O at the Σ9 (114)[1-10] symmetric tilt grain boundary in fcc Ir, 0.8 solute atoms per nm² / r²SCAN (remark: this method missed its lab check; a lower structure may exist) / segregation energy from its most stable site in bulk Ir (negative if bound) (most stable site) -1.52 eV